DFT results

Crystal; Symmetry; Functional; Remark; Top optical phonon [cm⁻¹]
PdNiSi2; P21/m; DFT-PBE; without LO-TO splitting; 380